crystal, symmetry, functional, result
GaO, "Immm, no. 71", r²SCAN, electron effective mass mn* (density of states) 0.30 mₑ; 300 K effective density of conduction-band states NC 4.2e+18 cm^-3; energy of the next conduction band above the lowest one 2.33 eV; mh* 0.57 mₑ; hole DOS effective mass 2.1 mₑ; effective density of states in the valence band at 300 K 7.6e+19 cm^-3
Ti12PdAl3, "P4/mmm, no. 123", r²SCAN, density of states at the Fermi level 0.99 per eV per atom
La2YAuTe5, "Cmc2_1, no. 36", r²SCAN+rVV10, dNN(Au–Te) 2.72 Å; dNN(Y–Te) 2.97 Å; dNN(La–Te) 3.24 Å
Ta3Ir, "Pm-3n, no. 223", r²SCAN, average Ta Bader charge 0.78 e; average Ir Bader charge -2.34 e
Ba2ZnF8, "C2/m, no. 12", r²SCAN, electron effective mass mn* (density of states) 10 mₑ; 300 K effective density of conduction-band states NC 8.4e+20 cm^-3; E(next same-spin CB) − E(lowest CB) 0.53 eV; mh* 9.6 mₑ; hole DOS effective mass 13 mₑ; effective density of states in the valence band at 300 K 1.2e+21 cm^-3
La5Pd2Au5, "C2/m, no. 12", r²SCAN, V/N 25.7 Å^3/atom
La2Pd5Sn, "I4mm, no. 107", r²SCAN, D(EF) with spin-orbit interaction 0.12 per eV per atom
Ti2TaCu, "P4/mmm, no. 123", r²SCAN, density of states at the Fermi level 1.05 per eV per atom